DFT results

[DD-PBE0 on HSE06 geometries] monoclinic hafnia, complex of a tungsten atom occupying a hafnium lattice site and an oxygen-site vacancy (WHf–VO), charge -2, spin 1, on the O site with 3 Hf at a mean 2.08 Å, about C1 symmetry, nucleus: Hf with 6 O at 2.07 to 2.40 Å and 1 W at 2.77 Å, 2.77 Å from the atom with the most spin (remark: hardly checked against measurements for such a metal; the ground state is unsure; the isotropic part lacks core polarization): ¹⁷⁷Hf Fermi contact hyperfine interaction = -11.4 MHz, ¹⁷⁷Hf dipolar HFC A_dip (A∥ = A_iso + 2A_dip) = 2.35 MHz
[DD-PBE0 on HSE06 geometries] HZO in Pc, tungsten atom occupying a hafnium lattice site (WHf), polar orthorhombic phase, Hf and Zr in alternate (001) planes, charge +1, spin 1/2, about C1 symmetry, nucleus: Hf with 7 O at 2.02 to 2.26 Å, 3.79 Å from the atom with the most spin (remark: hardly checked against measurements for such a metal; the isotropic part lacks core polarization): ¹⁷⁷Hf Fermi contact hyperfine interaction = 1.96 MHz, ¹⁷⁷Hf dipolar HFC A_dip (A∥ = A_iso + 2A_dip) = 0.23 MHz
[HSE06] hafnium silicate in I41/amd, germanium atom occupying a hafnium lattice site (GeHf), charge +1, spin 1/2, about C1 symmetry, nucleus: Hf with 8 O at 2.06 to 2.37 Å, 2.16 Å from the atom with the most spin (remark: the isotropic part lacks core polarization): ¹⁷⁷Hf Fermi contact hyperfine interaction = -16.5 MHz, ¹⁷⁷Hf dipolar HFC A_dip (A∥ = A_iso + 2A_dip) = 0.51 MHz